First-principles data

With DFT (r2SCAN), we obtain for the PdB (110) surface [Cmcm] a specific surface energy of 1.3 J m-2.

With DFT (r2SCAN), we obtain for W2AlB2 [Cmmm] a density of 12.48 g/cc, a decomposition energy ΔEd (compound minus competing phases) of 50 meV atom⁻¹, a cohesion energy of 6.68 eV/atom and an electronic DOS g(EF) of 0.31 per eV per atom.

With DFT (r2SCAN), we obtain for Sc4C2SCl [R-3m] a B0 of 108 GPa.

Calculations on MgZn2BeO4 [I-42m] with evGW0 yield a calculated energy band gap of 5.2 eV.